DFT results

Calculations on a Be-on-Al substitution adjacent to a Zr-on-Al substitution (Be_Al–Zr_Al) in aluminum nitride (AlN) (charge +1, spin 1/2, about C1 symmetry, nucleus: Al with 4 N at 1.87 to 1.90 Å, 1.89 Å from the atom with the most spin, the higher in isotropic coupling's size of 2 such) with DD-PBE0 on HSE06 geometries (remark: the isotropic part lacks core polarization) yield an isotropic component of the aluminum-27 hyperfine interaction of -27.6 MHz and a ²⁷Al anisotropic hyperfine constant b (A∥ = a + 2b) of 1.08 MHz.